First-principles data

Q: What does HISS give for As1 Bi2 P1 Sn2 Zn2 (P1)?
A: The formation energy referenced to the C2 phases of Zn2Sn2P3As and Zn2Sn2Bi3As is 19.26 meV atom⁻¹.

Q: What does PET-MAD-S 1.6 (machine-learned potential) give for Zn2LaPtGa (I4mm) (remark: without LO-TO splitting)?
A: The maximum zone-center phonon frequency (no LO-TO splitting) is 205 cm⁻¹.

Q: What does rev-vdW-DF2 give for InGa2AlAs4 (R3m) (remark: doubtful: it includes the strain energy of another functional's geometry)?
A: The formation energy is -0.30 eV per atom.

Task: estimate the DFT-PBEsol result for ZnCdSn2P3As (P1) (+2% biaxial strain in the (001) plane, other dimensions held).
Answer: frequency of the lowest Γ-point optical mode (negative values denote imaginary frequencies) 64.15 cm⁻¹

Task: estimate the AM05 result for Ge1 Pb5 Sn2 (Cmm2) (biaxially strained by +1% in the (001) plane).
Answer: volume 37.8 Å^3/atom

Task: estimate the r2SCAN+D3(BJ) result for wurtz-stannite ZnAg2SiS4.
Answer: volume 20.4 Å^3/atom

Task: estimate the PET-MAD-S 1.6 (machine-learned potential) result for Cl6 In2 Pb1 Zn1 (R3).
Answer: elastic tensor component C11 31.16 GPa, elastic tensor component C12 41.58 GPa, elastic tensor component C13 19.37 GPa, elastic tensor component C33 14.34 GPa and elastic tensor component C44 -6.88 GPa

Q: What does DFT-HSE06 give for anticotunnite dilithium oxide (ε_[100] = +1.6%, uniaxial)?
A: The lattice parameter along the a axis is 5.126 angstrom, the unit-cell edge length b is 3.079 angstrom, the length of lattice vector c is 5.782 angstrom, the ρ is 2.175 g/cm³, the nearest-neighbor distance averaged over all atoms is 1.936 angstrom and the distance from oxygen to the closest atom in its first coordination shell is 1.932 angstrom.
Measurements on unstrained Li2O (Fm-3m) find a density of 2 g/cm³ (293 K).

Task: estimate the DFT-r2SCAN result for GaBiTe2 (R-3m).
Answer: formation energy -0.21 eV per atom

Q: What does DFT-r2SCAN give for CsK2Br3 (Immm) (at 2 GPa)?
A: The frequency of the lowest Γ-point optical mode (negative values denote imaginary frequencies) is 37.66 cm⁻¹, the mean high-frequency relative permittivity is 2.592 and the orientationally averaged refractive index in the long-wavelength limit is 1.610.

Q: What does r2SCAN+D3(BJ) give for Al1 C2 F4 Lu3 (Cm)?
A: The conduction-band effective mass is 0.68 m_e.

Q: What does DFT-PBEsol give for Pd5 Sn1 (R32)?
A: The B0 is 188 GPa.